First-principles data

compound  space group  experimental value  theory  K_0 [GPa]
actinium aluminum oxide (AcAlO3)  Pm-3m  -  r2SCAN meta-GGA  203
silicon(IV) oxide (SiO2)  R32  SiO2 (phase not stated): bulk modulus = 38 GPa (silica)  DFT (PBEsol)  64
Fe-Pd compound Fe2Pd  Immm  -  r2SCAN meta-GGA  171
CaPd2PtO6  Cmmm  -  r2SCAN meta-GGA  187
tungsten molybdenum oxide (WMoO6)  Pm  -  r2SCAN+rVV10  70
calcium platinum oxide (CaPt3O6)  C2/m  -  r2SCAN meta-GGA  58
Ruddlesden-Popper SrLa2Al2O7  -  bulk modulus = 137 GPa  r2SCAN meta-GGA  177
nickel gallium arsenide (Ni2GaAs)  Pmmn  -  DFT (PBEsol)  138
Ga3OCl5  P21/c  -  r2SCAN+rVV10  11
monazite-type anhydrous calcium sulfate  -  CaSO4 (anhydrite, Cmcm): bulk modulus = 56.1 GPa  r2SCAN+rVV10  68
AgAl2SbTe2  I-4m2  -  r2SCAN+rVV10  52
V3P2S  P63/mmc  -  r2SCAN meta-GGA  106
erbium trichloride (ErCl3)  Pnnm  -  r2SCAN+rVV10  22
NaSrCa2Nb4O12  Pmmn  -  r2SCAN meta-GGA  174
Si(BO3)F  R3  -  r2SCAN meta-GGA  20
magnesium tungsten oxide (MgW6O12)  R-3  -  r2SCAN meta-GGA  132